Simulation summary

formula; space group; system; theory; result
MgZnO2; Pmc21; Ce on Mg's site, an ordered alloy; r²SCAN; "r_min(Ce–O), charge state q = +2 2.14 Å; displacement of Ce from the lattice site in charge state +2 0.13 Å; r_min(Ce–O), charge state q = +1 2.22 Å; displacement of Ce from the lattice site in charge state +1 0.07 Å"
Aurivillius-phase SrBi2Ta2O9; Cmc21; substitutional Ce impurity at the Ta site (Ce_Ta); HSE; "r_min(Ce–O), charge state q = +1 2.11 Å; displacement of Ce from the lattice site in charge state +1 0.24 Å; r_min(Ce–O), charge state q = -1 2.09 Å; displacement of Ce from the lattice site in charge state -1 0.13 Å"